First-principles data

When trigonal Bi5Br9F6 [P31m] is calculated with GGA-PBE, the magnetic moment is 0.00 μB/atom.
When tetragonal Cs2MgMnF6 [P4/mmm] is calculated with r²SCAN+U, the magnetic moment is 0.00 μB/atom.
When tetragonal CaNi2Si2 [I4/mmm] is calculated with GGA-PBE, the magnetic moment is 0.00 μB/atom.
We ran HSE on KRa2Nb3O10 [Pm] and found that its magnetic moment is 0.00 μB/atom.
When rhombohedral CsBaAlF6 [R-3m] is calculated with r²SCAN, the magnetic moment is 0.00 μB/atom.
We ran r²SCAN+U on rhombohedral Mn2FeGaO6 [R3] and found that its magnetic moment is 0.00 μB/atom.
We ran r²SCAN+rVV10 on rhombohedral caesium dichlorobromide [R-3m] and found that its magnetic moment is 0.00 μB/atom.
We ran r²SCAN on rhombohedral Ca3Al6(BO3)8 [R32] and found that its magnetic moment is 0.00 μB/atom.